Calculated properties

| compound | symmetry | theory | result |
|---|---|---|---|
| Cd3Hg2Se3Te2 | Cm | MACE-MPA-0+D3(BJ) (machine-learned potential) | bulk modulus B0 41 GPa |
| LiZn2AlSe4 | I-4 | DD-RSH-CAM | calculated band gap 3.64 eV |